We ran CCSD(T)//ωB97X-D3(BJ) on the gas-phase dissociation GaMe(OSiMe3) → GaMe + OSiMe3 (remark: not checked against measurements) and found that its bond cleavage energy at 0 K is 3.18 eV.

When the gas-phase fragmentation BCl<sub>2</sub>(hmds) → BCl<sub>2</sub> + hmds (hmds: bis(trimethylsilyl)amido) is calculated with B2GP-PLYP-D3(BJ)//ωB97X-D3(BJ) (remark: not checked against measurements), the bond cleavage energy at 0 K is 5.66 eV.